Computed values

| Compound | Symmetry | Case | Functional | Remark | DOS near E$_{F}$ (about ±0.4 eV) [states/eV per atom] |
|---|---|---|---|---|---|
| InSc5N5Sb | P3m1 | - | r2SCAN+rVV10 | - | 0.157 |
| Pt2NiCu9 | P4/mmm | -3% biaxial strain in the (110) plane | PW91 | doubtful | 0.440 |